Calculated properties

| Crystal | Case | Theory | Remark | Fluorine binding energy with respect to interstitial F 6.3 Å into amorphous InGaZnO4 (positive = bound), Fermi level at the valence-band maximum of amorphous InGaZnO4 [eV] | Binding energy (positive if bound) relative to interstitial F 6.3 Å into the amorphous InGaZnO4, Fermi level at the CBM of amorphous InGaZnO4 [eV] |
|---|---|---|---|---|---|
| Sn replacing Ga, plus added F, near the interface of an amorphous Al2O3 layer on amorphous InGaZnO4 | z = 0.6 Å into amorphous InGaZnO4, with z = 0 at interface 1 | HSE06 | one site in one model; includes a wider rearrangement of the stack; not checked against measurements | -1.51 | -0.90 |